Calculated properties

Within SevenNet-0 (machine-learned potential), a (100)-oriented orthorhombic Sc₃CoC₄ surface in Immm (3.4 Å film) is found to have a γ_surf of 1.5 J/m2.
a (010)-oriented orthorhombic W₅Mo surface in Cmmm (6.8 Å film) was studied in r2SCAN+SOC (remark: doubtful: it includes the strain energy of another functional's geometry), where its γ_surf equals 3.6 J/m2.
Within MEAM (force field), the (110) surface of B2 PtAl in Pm-3m (15.3 Å film) is found to have a γ_surf of 1.9 J/m2.
a (100)-oriented tetragonal YNi₂Si₂ surface in I4/mmm (6.0 Å film) was studied in r2SCAN (remark: doubtful: it includes the strain energy of another functional's geometry), where its γ_surf equals 1.9 J/m2.
Within PBEsol, the (110) surface of cubic BAs in F-43m (8.5 Å film) is found to have a γ_surf of 1.7 J/m2.
Within LDA (VWN), a (111)-oriented L12 LiAl₃ surface (9.3 Å film) (remark: doubtful: it includes the strain energy of another functional's geometry) is found to have a γ_surf of 0.9 J/m2.
Within PET-MAD-S 1.6+D3(BJ) (machine-learned potential), a (010)-oriented monoclinic CdZnSb₃I surface in Cc (5.0 Å film) is found to have a γ_surf of 0.4 J/m2.
a (001)-oriented monoclinic Li₂CrO₃ surface in C2/c (4.7 Å film) was studied in PBE, where its γ_surf equals 0.9 J/m2.
Within PBEsol, the (001) surface of Pd in Fm-3m (15.5 Å film) is found to have a γ_surf of 1.9 J/m2. When Pd (fcc, Fm-3m) is measured, the mean surface energy is 2.1 J/m².
Within r2SCAN, a (100)-oriented monoclinic Ga₂Al₃Sb₅ surface in C2 (19.4 Å film) (remark: doubtful: it includes the strain energy of another functional's geometry) is found to have a γ_surf of 1.0 J/m2.
Within r2SCAN+D3(BJ), a (111)-oriented cubic YTh₃ surface in Pm3̄m (11.5 Å film) is found to have a γ_surf of 1.2 J/m2.
Within r2SCAN+D4, a (110)-oriented cubic LiAg₂Cd surface in Fm3̄m (9.1 Å film) (remark: doubtful: it includes the strain energy of another functional's geometry) is found to have a γ_surf of 0.9 J/m2.
Within LDA, the (110) surface of Al2Ru in Fm-3m (4.1 Å film) is found to have a γ_surf of 1.7 J/m2.
The (010) surface of FeSbS in P21/c (5.8 Å film) was studied in PBEsol (remark: doubtful), where its γ_surf equals 1.2 J/m2.
Within MS2, a (100)-oriented orthorhombic VCoSi surface in Pnma (11.8 Å film) (remark: doubtful: it includes the strain energy of another functional's geometry) is found to have a γ_surf of 3.4 J/m2.
Within PET-OMAD-S (machine-learned potential), a (112̄0)-oriented hexagonal TaNbC₂ surface in P6̄m2 (3.7 Å film) (remark: doubtful) is found to have a γ_surf of 2.2 J/m2.